Calculated properties

When thermal ALD of TaSi2 on Si-terminated TaSi2(10-12) from TaF5, then SiH2I2 (doses: 10 Pa for 2 s then 100 Pa for 10 s, with 5 s purges) is calculated with a mean-field microkinetic model on optB88-vdW//rev-vdW-DF2 (worse than guessing on published processes) (remark: this model missed its lab check; some by-products' volatility is assumed; self-limited growth), the net Si gain per ALD cycle at a substrate temperature of 200 °C is 12 atoms/nm² and the net Ta gain per ALD cycle at a substrate temperature of 200 °C is 5.9 atoms/nm².